Simulation summary

crystal  symmetry  case  method  lattice constant a [Å]  lattice constant c [Å]  density [g/cm³]  mean distance to the nearest neighbour [Å]  shortest distance from Bi to its first shell of neighbours [Å]  longest distance from Bi to its first shell of neighbours [Å]
cadmium bismuth tantalum oxide Cd2BiTaO6  R-3  -3% (0001) biaxial strain  PBE  5.646  15.02  8.541  2.070  2.344  2.344